First-principles data

| compound | space group | theory | result |
|---|---|---|---|
| Ti₅MoN₆ | P6̄2m | DFT (PBEsol) | density of states within about 0.4 eV of the Fermi level 0.587 states/eV per atom; spin polarisation near the Fermi level 0.17 %; shear modulus (Hill average) 185.9 GPa; Young's modulus (Hill average) 460.1 GPa; elastic constant C11 535.8 GPa; elastic constant C12 187.6 GPa |
| Co₂HfGa | P4/mmm | hybrid DFT (HSE06) | density of states within about 0.4 eV of the Fermi level 0.347 states/eV per atom; highest zone-centre vibration of the computed cell 245.6 cm⁻¹ |